| compound | symmetry | case | theory | remark | result |
|---|---|---|---|---|---|
| AlCl₃F adsorbate on RuAl(100), Al-terminated | - | - | r2SCAN+rVV10//rev-vdW-DF2 | the same calculation in rev-vdW-DF2 missed its lab check | formation energy (against Al(s), HCl(g), HF(g) and H2(g)) -8.36 eV |
| wurtzite GaN | P63mc | Al on Ga's site next to a vacancy of Ga, charge 0, spin 3/2, about Cs symmetry, nucleus: Ga with 4 N at 1.92 to 1.96 Å, 1.92 Å from the atom with the most spin, mean of 2 alike, the lower in isotropic coupling's size of 2 such | r2SCAN on HSE06 geometries | the isotropic part lacks core polarization; in a test radical the isotropic part was over 25% off the all-electron value | isotropic ⁶⁹Ga hyperfine coupling a -31.6 MHz; axial ⁶⁹Ga hyperfine coupling b (A∥ = a + 2b) -0.34 MHz |
| gaseous HfCp2(OMe)2 | - | name: bis(cyclopentadienyl)dimethoxohafnium | binary-encounter-Bethe (BEB) theory on Hartree-Fock orbitals with an ωB97M-V threshold | not checked against measurements; Hartree-Fock's electronic state may differ from DFT's | total electron-impact ionization cross section at 10 eV 0.726 Å²; total electron-impact ionization cross section at 12 eV 2.23 Å²; total electron-impact ionization cross section at 15 eV 5.05 Å²; total electron-impact ionization cross section at 20 eV 11.7 Å²; total electron-impact ionization cross section at 30 eV 22.1 Å²; total electron-impact ionization cross section at 50 eV 31.2 Å² |
| tetragonal (P42/nmc) Hf₀.₅Zr₀.₅O₂:Co with Co at a cation-site fraction of 6.25% and compensating V_O at an O-site fraction of 3.12% | - | stress-free, one quasi-random Hf15Zr15Co2O62 cell | r2SCAN+rVV10 | - | volume per cation site 33.05 Å³; net spin moment of the cell (from a start with parallel spins) 6 μB |
| (101)-oriented α-cristobalite SiO₂ with a single-silanol surface concentration of 4.9 × 10¹⁴ cm⁻² | - | C atom (bonded to 3 H and C; 2.3 Å above the adsorbate-free surface's top heavy atom) of intact adsorbed GaEt3, coverage 0.61 per nm² | r2SCAN ΔSCF on r2SCAN+rVV10 geometries | its lab check passed, but had no case like this | core-level C 1s binding energy (from the vacuum level of the adsorbate-free surface, calibrated to one measured line) 290.00 eV |
| amorphous In-Ga-O with In:Ga = 3:1 | - | In atom (bonded to 6 O; 2.56 Å from the defect) at an O vacancy (charge +2; the missing O was bonded to 4 In and 1 Ga; nearest metals Ga at 2.2 Å, In at 2.2 Å, In at 2.4 Å, In at 2.5 Å and In at 2.6 Å) | r2SCAN | not checked against measurements; a learned potential made the glass; includes a lasting rearrangement of the glass; without the cell's charged background, about 0.2 eV higher per unit of positive charge; with the core hole its sign may differ | initial-state In 1s binding-energy shift (relative to its element's mean in the defect-free film) 0.28 eV; initial-state In 1s binding-energy shift (relative to the same atom without the defect) 0.44 eV |
| the gas-phase dissociative ionization e⁻ + CHF2CF2CHF2 → CHF2CF2⁺ + CHF2 + 2 e⁻ | - | parent molecule: 1,1,2,2,3,3-hexafluoropropane | ωB97M-V//ωB97X-D3(BJ) | - | thermochemical threshold energy at 0 K 12.77 eV |
| barium copper phosphide Ba₂Cu₃P₄ | Ibam | r2SCAN structure, axes c < a < b | PBEsol + Boltzmann transport with a constant mean free path | not checked against measurements | transverse orbital magnetoresistance Δρ/ρ (averaged over three axes, with field times mean free path at 100 T nm) 1.2 %; transverse orbital magnetoresistance Δρ/ρ (averaged over three axes, with field times mean free path at 1000 T nm) 28 %; longitudinal orbital magnetoresistance Δρ/ρ (averaged over three axes, with field times mean free path at 100 T nm) 0.38 %; longitudinal orbital magnetoresistance Δρ/ρ (averaged over three axes, with field times mean free path at 1000 T nm) 10 % |
| an isolated pair of neutral S and Pb atoms | - | lowest electronic state found, relative to the separate atoms | scalar-relativistic PBE0 | not checked against measurements | interaction energy (0.7 Å apart) 644.1 eV; interaction energy (0.8 Å apart) 390.6 eV; interaction energy (0.9 Å apart) 242.2 eV |
| Ga replacing Hf near the interface of an amorphous HfO₂ layer on amorphous InGaZn₄O₇ | - | 3.8 Å into the amorphous HfO2 from interface 1, at a site bonded to 7 O | HSE06 | one site in one model; a metastable level; includes a wider rearrangement of the stack; not converged with the cell's size; its depth differs with its charge; this method missed its lab check; includes rebonding | vertical level above valence band of amorphous InGaZn4O7 (charge 0 to -1) 2.95 eV; relaxation energy after the vertical transition (charge 0 to -1) 1.75 eV; mass-weighted displacement ΔQ between the charge states (0/-1) 16.7 amu^½ Å |
| an isolated pair of neutral Be and Ge atoms | - | lowest electronic state found, classical scattering by the repulsive part of the potential, by centre-of-mass energy | scalar-relativistic CCSD(T) | not checked against measurements | momentum-transfer cross section (at 100 eV) 1.92 Å²; momentum-transfer cross section (at 300 eV) 1.00 Å²; momentum-transfer cross section (at 1000 eV) 0.423 Å²; momentum-transfer cross section (at 3000 eV) 0.164 Å² |
| surface decomposition of WOCl₃* to WCl₃* + O* on the Si termination of tetragonal-phase WSi₂(112) | - | - | harmonic transition-state theory on RPBE//rev-vdW-DF2 | the surface itself rearranges; the saddle has no imaginary mode on a rigid slab; further bonds break past the saddle | log10 of the forward rate constant in s⁻¹ (200 °C) 10.8; log10 of the forward rate constant in s⁻¹ (300 °C) 11.2; log10 of the forward rate constant in s⁻¹ (400 °C) 11.5; log10 of the backward rate constant in s⁻¹ (300 °C, per site at unit coverages) 0.3 |
| Ta(CH₃)₃Cl₂* + Al(CH₃)₂* -> Ta(CH₃)₃Cl* + Al(CH₃)₂Cl* on Al-terminated Al₃Ta (110) | - | - | harmonic transition-state theory on RPBE//rev-vdW-DF2 | an adsorbed state has a lower form, perhaps behind a barrier; only an estimate, as no saddle converged | log10 of the forward rate constant in s⁻¹ (200 °C, per site at unit coverages) 6.9; log10 of the forward rate constant in s⁻¹ (300 °C, per site at unit coverages) 7.8; log10 of the forward rate constant in s⁻¹ (400 °C, per site at unit coverages) 8.5 |
| Mo atom inserted into amorphous Ta₅₀C₂₅N₂₅ | - | relaxed from the largest voids, mean over sites | r2SCAN | not checked against measurements; a learned potential made the glass; the glass settled further at some sites | solution energy (against bulk Mo) 0.30 eV |
| C6H8 (1,3-cyclohexadiene) adlayer on Ru(10-15) | - | 1.69 nm² cell, chd: 1,3-cyclohexadiene | optB88-vdW//rev-vdW-DF2 | not checked against measurements; at best metastable in rev-vdW-DF2; a forced packing, past saturation | mean adsorption energy per adsorbate (negative if bound) (4.1 per nm²) -1.25 eV |
| clean Si(001)-(2×1) apart from the reaction site | - | reaction BH* → B* + H* (decomposition of an adsorbed fragment; the group's H moves to a surface Si atom that is two bonds from its site) bridging the two atoms of one dimer (Si and Si), 2.36 nm² cell | HSE06-D3(BJ)//r2SCAN+rVV10 | r2SCAN+rVV10 missed its lab check on barriers | activation barrier 1.84 eV; reverse barrier 1.11 eV |
| 5-layer stack of WS2 in AbA BaB CbC BcB CbC stacking | - | sites lettered from the bottom, anions in capitals | r2SCAN+rVV10 | - | spacing between the facing atomic planes of layers 1 and 2 (from the bottom) 3.133 Å; spacing between the facing atomic planes of layers 2 and 3 (from the bottom) 3.117 Å; spacing between the facing atomic planes of layers 3 and 4 (from the bottom) 3.125 Å; spacing between the facing atomic planes of layers 4 and 5 (from the bottom) 3.134 Å |
| wurtzite ZnO with Li on 4.17% of the cation sites and Ga on 4.17% of the cation sites | - | stress-free, one quasi-random Zn44Li2Ga2O48 cell, single domain | LDA | not checked against measurements | piezoelectric constant e33 1.30 C/m²; piezoelectric constant e31 -0.68 C/m²; piezoelectric constant e15 -0.52 C/m²; piezoelectric constant e31,f of a clamped film -1.34 C/m² |
| gas-phase dissociative ionization e⁻ + nPrCOOH → CH2C(O)OH⁺ (rearranged) + C2H5 + 2 e⁻ | - | parent molecule: butyric acid | PBE0-D3(BJ)//ωB97X-D3(BJ) | - | thermochemical threshold energy at 0 K 11.84 eV |
| gas-phase reaction [ZnClI]2 → 2 ZnClI | - | - | a collision-limit estimate on ωB97M(2)//PBE0-D3(BJ) | not checked against measurements | log10 of an upper bound on the high-pressure rate constant in s⁻¹ (200 °C) 7.4; log10 of an upper bound on the high-pressure rate constant in s⁻¹ (300 °C) 9.1; log10 of an upper bound on the high-pressure rate constant in s⁻¹ (400 °C) 10.4 |
| gaseous Ru(mmp)2 | - | mmp: 1-methoxy-2-methyl-2-propoxo | PBE0-D3(BJ) | - | dipole moment 0.01 D; HOMO energy -4.84 eV; calculated HOMO-LUMO gap 3.59 eV; zero-point energy 837.7 kJ/mol; standard entropy at 298 K 576 J/(mol K); harmonic wavenumber of the strongest infrared band 982 cm-1 |
| gaseous HfCl3I | - | name: trichloroiodohafnium | ωB97X-D3(BJ) | - | zero-point energy 0.117 eV; lowest harmonic wavenumber 74 cm-1; highest harmonic wavenumber 405 cm-1 |
| SnO₂ (P42/mnm) doped on the O site at an atomic ratio F/(F+O) of 2.08% (1.1×10²¹ cm⁻³) | - | periodic array of neutral dopants, at the undoped r2SCAN lattice | r2SCAN | not checked against measurements | mean linear lattice strain if the cell were freed 0.327 %; lattice strain along c if the cell were freed 0.410 %; lattice strain perpendicular to c if the cell were freed 0.286 %; linear lattice strain per dopant density 2.84 Å³; calculated change in the band gap from the dopants' lattice strain alone -0.117 eV |
| gaseous SF5 | - | name: sulfur pentafluoride | ωB97X-D3(BJ) | - | zero-point energy 0.423 eV; lowest harmonic wavenumber 236 cm-1; highest harmonic wavenumber 904 cm-1 |
| one Re atom on free-standing pristine monolayer 1H-WSe2 | - | where it lands, in a periodic sheet of 81 atoms | r2SCAN+rVV10 | - | highest filled level relative to the vacuum (on the atom's side) -4.64 eV; lowest empty level relative to the vacuum (on the atom's side) -3.94 eV |
| the gas-phase ion-pair formation e⁻ + ZrCl2(NEt2) → ZrCl2⁻ + NEt2⁺ (rearranged) + e⁻ | - | - | r2SCAN-D4//ωB97X-D3(BJ) | not checked against measurements | thermochemical threshold energy at 0 K 7.87 eV |
| O₂_i molecule in a-In-Ga-Zn-O at an In:Ga:Zn atomic ratio of 1:3:6 | - | at a site beside a void where it rests at charge 0 as a triplet O2 molecule, with O bonded to no metal, and O bonded to no metal | HSE06 | a learned potential made the glass; not checked against measurements, and a related check on crystals missed; one site in one model; includes a lasting rearrangement of the glass | transition level below conduction band (0/-2) 1.36 eV; transition level below conduction band (-1/-2) 1.61 eV |
| Ti-doped polar orthorhombic ZrO₂ (Pca2₁) with Ti on 6.25% of cation sites | - | (001) film at -3% biaxial strain, one quasi-random Zr30Ti2O64 cell, uniform polarization reversal through the tetragonal structure | r2SCAN+rVV10 | - | volume per cation site (at the transition state) 32.26 Å³; calculated band gap (at the transition state) 3.44 eV |
| aluminum nitride AlN | - | complex of an aluminum monovacancy and a hydrogen interstitial, charge -2, atom: N with 3 Al at 1.79 to 1.80 Å, 2.1 Å from the defect | PBEsol ΔSCF on r2SCAN geometries | such values missed their lab check | core-level N 1s binding-energy shift (relative to the perfect crystal) -2.44 eV |
| surface dissociation step AlClI₃* + * → AlClI₂* + I* on Al/Sc-terminated Al₃Sc(111) | - | - | harmonic transition-state theory on optB88-vdW//rev-vdW-DF2 | the same calculation in rev-vdW-DF2 missed its lab check on barriers; further bonds break past the saddle | log10 of the forward rate constant in s⁻¹ (200 °C) 9.8; log10 of the forward rate constant in s⁻¹ (300 °C) 10.2; log10 of the forward rate constant in s⁻¹ (400 °C) 10.5; log10 of the backward rate constant in s⁻¹ (300 °C, per site at unit coverages) 3.2 |
| the gas-phase dissociative electron attachment e⁻ + PtOBr → PtBr + O⁻ | - | - | ωB97M-V//ωB97X-D3(BJ) | not checked against measurements; unsure, as CCSD(T) disagrees; a ground state's spin is unsure; spin-contaminated | thermochemical threshold energy at 0 K 2.05 eV |
| the reaction Ti(NH3)Br3* → Ti(NH2)Br3* + H* on N/Ti-terminated TiN(100) | - | - | harmonic transition-state theory on RPBE//rev-vdW-DF2 | - | log10 of the forward rate constant in s⁻¹ (200 °C) 7.0; log10 of the forward rate constant in s⁻¹ (300 °C) 7.9; log10 of the forward rate constant in s⁻¹ (400 °C) 8.5; log10 of the backward rate constant in s⁻¹ (300 °C, per site at unit coverages) 2.7 |